Simulation summary

r2SCAN predicts that Ti3ZnCN in P-3m1 has a reflectivity at 450 nm of 52 %, a reflectivity at 550 nm of 49 %, a reflectivity at 633 nm of 50 % and a reflectivity at 650 nm of 50 %. r2SCAN+rVV10 predicts that Ba2Pd3AgSb4 in P-4m2 has a reflectivity at 450 nm of 32 %, a reflectivity at 550 nm of 33 %, a reflectivity at 633 nm of 51 % and a reflectivity at 650 nm of 52 %.